DFT results

## PuSi (space group Pnma, orthorhombic), (001)-oriented surface, 5.6 Å film
GAM results
remark: doubtful: it includes the strain energy of another functional's geometry
E_surf: 1.09 J m⁻²

## IrPd5 (space group P-6m2), (11-20) surface, 5.5 Å film
HSE06 hybrid DFT results
remark: doubtful: it includes the strain energy of another functional's geometry
E_surf: 1.67 J m⁻²

## RbLiPdF6 (space group P312, trigonal), (11-20)-oriented surface, 5.2 Å film
r2SCAN meta-GGA results
E_surf: 0.83 J m⁻²

## Ba2Ag2CoO2Se2 (space group I4/mmm), (100) surface, 8.1 Å film
HSE06 hybrid DFT results
remark: doubtful: it includes the strain energy of another functional's geometry
E_surf: 0.75 J m⁻²

## CaAu4Cd2 (space group I4/mmm, tetragonal), (100)-oriented surface, 10.6 Å film
PET-MAD-S 1.6 (machine-learned potential) results
E_surf: 1.06 J m⁻²

## Rh4CoNi5 (space group C2/m, monoclinic), (100)-oriented surface, 6.4 Å film
r2SCAN+rVV10 results
remark: doubtful: it includes the strain energy of another functional's geometry
E_surf: 2.67 J m⁻²

## Mg4Au3As (space group R-3m), (10-10) surface, 5.3 Å film
PET-MAD-S 1.6 (machine-learned potential) results
E_surf: 0.82 J m⁻²

## wurtzite GaP, (11-20)-oriented surface, 5.7 Å film
DFT (PBEsol) results
E_surf: 0.83 J m⁻²
observed: GaP (F-43m): surface energy 2.6 J/m² (single crystal, (100) face, indentation bend fracture)

## Ba3Ag5 (space group Cmcm), (110) surface, 8.9 Å film
HSE06 hybrid DFT results
remark: doubtful: it includes the strain energy of another functional's geometry
E_surf: 0.57 J m⁻²

## ZrMoO4 (space group I41/amd, tetragonal), (110)-oriented surface, 7.0 Å film
TM results
remark: doubtful: it includes the strain energy of another functional's geometry
E_surf: 1.52 J m⁻²

## RhPt5Pd4 (space group P4/mmm), (110) surface, 3.9 Å film
r2SCAN meta-GGA results
E_surf: 2.03 J m⁻²

## ZnInAsSe (space group R3m, rhombohedral), (11-20)-oriented surface, 16.7 Å film
PET-MAD-S 1.6+D3(BJ) (machine-learned potential) results
E_surf: 0.60 J m⁻²

## V3W3Mo2 (space group Immm, orthorhombic), (010)-oriented surface, 10.9 Å film
DFT (PBEsol) results
E_surf: 3.24 J m⁻²

## SrRh2Al2 (space group P4/nmm, tetragonal), (100)-oriented surface, 8.6 Å film
PET-OMat-S (machine-learned potential) results
E_surf: 1.16 J m⁻²

## SrSiAs2 (space group I-42d), (110) surface, 10.1 Å film
HSE06 hybrid DFT results
E_surf: 0.53 J m⁻²

## IrCoGe2 (space group Fm-3m, cubic), (110)-oriented surface, 8.5 Å film
PET-OMat-S (machine-learned potential) results
E_surf: 0.54 J m⁻²

## Nb2Te3 (space group C2/m), (010) surface, 5.5 Å film
DFT (PBEsol) results
E_surf: 0.92 J m⁻²

## Hf2ZrRhAu2Al3 (space group Amm2, orthorhombic), (010)-oriented surface, 5.8 Å film
r2SCAN+SOC results
remark: doubtful: it includes the strain energy of another functional's geometry
E_surf: 2.13 J m⁻²

## Pd6Ge2As (space group P-62m, hexagonal), (10-10)-oriented surface, 17.8 Å film
r2SCAN meta-GGA results
E_surf: 1.37 J m⁻²

## Ni (space group R-3m, rhombohedral), (10-11)-oriented surface, 10.5 Å film
r2SCAN meta-GGA results
E_surf: 2.21 J m⁻²
observed: Ni (Fm-3m): mean surface energy 2.28 J/m²

## Co2Al3 (space group R-3m), (10-11) surface, 7.1 Å film
r2SCAN+rVV10 results
remark: doubtful: it includes the strain energy of another functional's geometry
E_surf: 1.71 J m⁻²

## WRhPt (space group Imm2, orthorhombic), (110)-oriented surface, 8.9 Å film
PET-OMat-S (machine-learned potential) results
E_surf: 2.20 J m⁻²

## Sr2MgBi2 (space group Cmc21), (110) surface, 18.8 Å film
PET-MAD-S 1.6 (machine-learned potential) results
E_surf: 0.79 J m⁻²

## Ti4MnCo5 (space group P4/mmm, tetragonal), (110)-oriented surface, 8.3 Å film
r2SCAN meta-GGA results
remark: doubtful
E_surf: 2.40 J m⁻²

## SrHfB2C2 (space group P-3m1, trigonal), (11-20)-oriented surface, 8.9 Å film
DFT-LDA results
remark: doubtful: it includes the strain energy of another functional's geometry
E_surf: 1.77 J m⁻²

## ordered Hf0.25Zr0.25Ti0.5N (space group P4mm, tetragonal), (110)-oriented surface, 11.0 Å film
PET-MAD-S 1.6 (machine-learned potential) results
E_surf: 1.32 J m⁻²

## PdSnS (space group Pca21), (010) surface, 12.2 Å film
DFT (PBEsol) results
E_surf: 1.06 J m⁻²

## PoSe3 (space group Im-3m, cubic), (001)-oriented surface, 14.7 Å film
PET-MAD-S 1.6 (machine-learned potential) results
E_surf: 0.14 J m⁻²

## MgPt2Al (space group I4/mmm), (100) surface, 4.1 Å film
DFT (PBEsol) results
E_surf: 1.51 J m⁻²

## FeCo3Ga2 (space group P4/mmm), (110) surface, 6.0 Å film
HSE12s results
remark: doubtful: it includes the strain energy of another functional's geometry
E_surf: 1.02 J m⁻²

## Pd3AuBi6Sb2 (space group R-3, rhombohedral), (0001)-oriented surface, 11.9 Å film
r2SCAN+SOC results
remark: doubtful: it includes the strain energy of another functional's geometry
E_surf: 0.70 J m⁻²

## ordered Cd0.5Zn0.5O (space group Pna21, orthorhombic), (010)-oriented surface, 10.3 Å film
HSEsol results
remark: doubtful: it includes the strain energy of another functional's geometry
E_surf: 0.98 J m⁻²